Simulation summary

Task: estimate the the study of adsorption in HSE06 (starting from r2SCAN+rVV10's structures) result for a Cd3Te2Se(010) slab [Cc, #9] (remark: at this coverage).
Answer: adsorption energy of H by HSE06 1.70 eV

Task: estimate the the study of adsorption in HSE06 (starting from r2SCAN's structures) result for the (110) surface of Mg2ZnO3 (magnesium zinc oxide) [Cmc21, #36] (remark: at this coverage).
Answer: adsorption energy of H by HSE06 0.784 eV